MACE-MPA-0+D3(BJ) (machine-learned potential) predicts that InSbCl3I3 in P3 has an elastic constant C11 of 26.08 GPa, an elastic constant C12 of 9.81 GPa, an elastic constant C13 of 2.53 GPa, an elastic constant C33 of 9.03 GPa and an elastic constant C44 of 0.02 GPa.
MACE-MPA-0 (machine-learned potential) gives LaYIn2O6 in P3m1 an elastic constant C11 of 160.2 GPa, an elastic constant C12 of 175.2 GPa, an elastic constant C13 of 90.27 GPa, an elastic constant C33 of 150.4 GPa and an elastic constant C44 of 46.16 GPa.
SevenNet-0 (machine-learned potential) gives Ag₂SnF₆ in #162 an elastic constant C11 of 50.86 GPa, an elastic constant C12 of 41.99 GPa, an elastic constant C13 of 48.17 GPa, an elastic constant C33 of 68.07 GPa and an elastic constant C44 of 7.40 GPa.
PET-OMAD-S (machine-learned potential) gives rock-salt LaSb in #225 an elastic constant C11 of 127.1 GPa, an elastic constant C12 of 24.67 GPa and an elastic constant C44 of -2.45 GPa.
PET-MAD-S 1.6 (machine-learned potential) predicts that BiTlTe2 in I4/mcm (remark: doubtful: the cell is unstable against strain in DFT) has an elastic constant C11 of 30.90 GPa, an elastic constant C12 of 13.01 GPa, an elastic constant C13 of 12.40 GPa, an elastic constant C33 of 45.24 GPa and an elastic constant C44 of -29.69 GPa.
AM05 gives cuprite Cu₂O an elastic constant C11 of 128.3 GPa, an elastic constant C12 of 123.0 GPa and an elastic constant C44 of -5.12 GPa. Measurements on it find a C11 of 121 GPa, a C12 of 100.3 GPa (pulse-echo) and a C44 of 13.6 GPa (cuprite, 293 K).
PBEsol gives Pd in Im-3m (remark: doubtful: the cell is unstable against strain in DFT) an elastic constant C11 of 173.9 GPa, an elastic constant C12 of 210.8 GPa and an elastic constant C44 of 117.1 GPa.
PET-OMat-S (machine-learned potential) gives Fe₄As in #221 (remark: doubtful: the cell is unstable against strain in DFT) an elastic constant C11 of 237.9 GPa, an elastic constant C12 of 23.10 GPa and an elastic constant C44 of -28.47 GPa.